Computed values

Formula; Space group; Theory; Result
C24H24BN; I-42m; r2SCAN+rVV10 shifted to the HSE06 gap; "photon energy hν at the 1 per micron onset of direct absorption 4.86 eV; calculated absorption threshold measured from the band-gap energy 0.06 eV; photon energy hν at the 10 per micron onset of direct absorption 4.88 eV; direct optical absorption coefficient α at λ = 589 nm 0.00 per μm; maximum theoretical PV efficiency for a 0.5-micrometer-thick absorber (direct absorption only) 0.0 %"
C16H10AgF6N4O2Sb; P-1; r2SCAN+rVV10; effective mass of electrons 5.10 m_e